Formula; Symmetry; System; Method; Remark; Result; experiment
NiCoFe2; #123; (110)-oriented surface, d_slab = 4.0 Å; MEAM (force field); -; E_surf 2.0 J m-2; -
Ga2TeSe; P-3m1; -; PBE+D3(BJ); -; "unit cell dimension a 3.934 Å; unit-cell parameter c 16.26 Å"; -
NbSe2; #194; -; vdW-DF-cx; doubtful: it includes the strain energy of another functional's geometry; E_f -0.9 eV atom⁻¹; -
MoWS2Se2; #6; 2D form, 2-layer; DFT (PBE); -; valence band maximum below the vacuum level 5.2 eV; -
Pd2CoMn; #47; (110)-oriented surface, d_slab = 4.4 Å; PET-OMat-S (machine-learned potential); -; E_surf 1.4 J m-2; -
GeSiS4; #82; neutral Si on the S site (Si(S)), 30-atom host supercell, chemical potentials taken from the elemental phases; PBE+D3(BJ); doubtful: it includes the strain energy of another functional's geometry; formation enthalpy 3.0 eV; -
CdZnAl3GaO8; R3m; -; MACE-MPA-0 (machine-learned potential); -; K0 169 GPa; -
MnS2; #205; (001)-oriented surface, d_slab = 5.5 Å; DFT (PBE); doubtful; work function Φ 4.6 eV; -
PbBr2; #62; 2D form, 3-layer; rev-vdW-DF2; -; valence band maximum below the vacuum level 7.0 eV; -
Al2In3As5; #44; (100)-oriented surface, d_slab = 6.3 Å; HSE06@PBE; -; calculated band gap 1.0 eV; -
GaInSe2; #164; 2D form, number of layers: 1; PBE+D3(BJ); -; "average distance from each atom to its closest neighbor 2.574 Å; thickness excluding van der Waals radii 5.132 Å; unit cell dimension a 3.892 Å"; -
Pt2GeSi; #11; (010)-oriented surface, d_slab = 7.4 Å; DFT (LDA); -; work function Φ 5.0 eV; -
α-Rh2O3; -; (0001)-oriented surface, d_slab = 7.0 Å; revPBE; -; E_vac − E_CBM 4.4 eV; -
Sr2GaAl2Ge; Pmm2; neutral Al vacancy (next to 2 Ga and 1 Ge), 24-atom cell; optB88-vdW; -; DOS within ~0.4 eV of EF 0.477 states/eV per atom; -
PdBeF6; #148; (11-20)-oriented surface, d_slab = 4.8 Å; DFT (PBE); -; valence band maximum below the vacuum level 9.4 eV; -
Li3N; #191; -; PET-MAD-S 1.6 (machine-learned potential); -; E_f -0.5 eV atom⁻¹; formation enthalpy -164.6 kJ/mol (298 K)